DFT results

The etch step *WBr4 + *Br → WBr5(g) (the W is an adatom, and takes Br from the terrace) on (110) surface of tungsten carrying 3.5 Br per nm² on the terrace (1.13 nm² surface cell) was studied in RPBE//r2SCAN+rVV10 (remark: not checked against measurements; other bonds change too), where its E<sub>rxn</sub> to the adsorbed product state equals 0.61 eV.
Within HSE06 ΔSCF, an O atom (bonded to 2 Al at 1.77 to 1.79 Å and 1 In at 2.18 Å; 2.6 Å from the defect's centre; 2.2 Å into the amorphous Al2O3 from the interface) at an O vacancy (charge +2; 1.2 Å into the amorphous Al2O3 from the interface) in a stack of amorphous Al2O3 on amorphous In3GaZn2O8 (remark: atoms' shifts narrowly missed their lab check; one small model of the interface; includes a wider rearrangement of the stack) is found to have an O 1s core-level shift with respect to the mean binding energy in the interior of a-Al<sub>2</sub>O<sub>3</sub> without the defect of -0.16 eV.
rock salt ZnO with S on 4.17% of the anion sites (unstrained Zn<sub>48</sub>O<sub>46</sub>S<sub>2</sub> supercell) was studied in HSE06 on r2SCAN+rVV10 geometries (remark: the same calculation in r2SCAN+rVV10 missed its lab check), where its ΔE relative to wurtzite equals 303.0 meV per formula unit.
MoCl4 adsorbed on Si-terminated Mo3Si(110) precovered with 7.4 CH3 per nm² (1.35 nm² cell) was studied in RPBE//rev-vdW-DF2 (remark: the same calculation in rev-vdW-DF2 missed its lab check on clean surfaces; it may split as it lands; the layer has a lower arrangement that the search missed; it binds differently on the clean surface), where its change in adsorption energy relative to the clean surface (positive = weaker binding) equals 1.66 eV.
the gas-phase dissociative ionization e⁻ + VCl3(OSiMe3) → VCl3 + OSiMe3⁺ (rearranged) + 2 e⁻ was studied in r2SCAN-D4//ωB97X-D3(BJ) (remark: not checked against measurements), where its thermodynamic energy threshold E<sub>thr</sub> at 0 K equals 10.37 eV.
Within rev-vdW-DF2, the reaction Ru(MeCp)2* → Ru(MeCp)* + (MeCp)* on Ru(0001) precovered with 7.5 O per nm² (surface cell area 1.59 nm²) (remark: DFT didn't follow the whole path) is found to have a length of the breaking Ru-C bond in the transition state of 2.15 Å, an imaginary frequency of the transition state (magnitude, rigid slab) of 102 cm⁻¹, a net Bader charge of the adsorbate at the transition state of 0.64 e and an E<sub>ZPE</sub>(TS) − E<sub>ZPE</sub>(IS) of -0.03 eV.
Within RPBE on r2SCAN+rVV10 geometries, a wurtzite Al<sub>0.67</sub>Sc<sub>0.33</sub>N(0001) thin-film capacitor with its top and bottom W(110) electrodes shorted together (10 cation layers, cation-ordered alloy with the minority species in zigzag chains, body-centered cubic W strained into lattice match with the film, sharp-interface monodomain model) (remark: the same calculation in HSE06 missed its lab check) is found to have a Φ<sub>n</sub> (P pointing away from the interface) of 0.83 eV, an n-type Schottky barrier with polarisation pointing towards the interface of 1.33 eV, a hole SBH at the interface on the tail side of the polarization vector of 2.16 eV and a hole barrier height for polarization directed toward the interface of 1.66 eV.
Within transition-state theory on RPBE with r2SCAN+rVV10's prefactor, a single Mg adatom at a square-microfacet (A-type) step on the Os(0001) surface (remark: the same calculation in r2SCAN+rVV10 missed its lab check on barriers; only a scale, as the barrier is under 3 kT) is found to have a terrace hopping rate per path at 25 °C of 1.8e+11 s⁻¹, a terrace hopping rate per path at 100 °C of 3e+11 s⁻¹, a terrace hopping rate per path at 250 °C of 5.6e+11 s⁻¹ and a terrace hopping rate per path at 400 °C of 7.9e+11 s⁻¹.